compound & system & functional & remark & electron-impact TICS at 10 eV [Å²] & electron-impact TICS at 12 eV [Å²] & electron-impact TICS at 15 eV [Å²] & electron-impact TICS at 20 eV [Å²] & electron-impact TICS at 30 eV [Å²] & electron-impact TICS at 50 eV [Å²] \\
\hline
gaseous ZnF(acac) & name: (acetylacetonato)fluorozinc & binary-encounter-Bethe (BEB) theory on G0W0 levels//ωB97X-D3(BJ) & not checked against measurements & 0.0669 & 0.418 & 1.60 & 4.96 & 10.5 & 15.9 \\
gaseous FeBr(CO)4 & name: bromotetracarbonyliron & binary-encounter-Bethe (BEB) theory on G0W0 levels//ωB97X-D3(BJ) & not checked against measurements & 0.283 & 1.22 & 2.64 & 5.68 & 11.5 & 17.0 \\